DFT results

According to AM05, Ba2Al7Sn in P-4m2 has a volume per atom of 24 Å³/atom.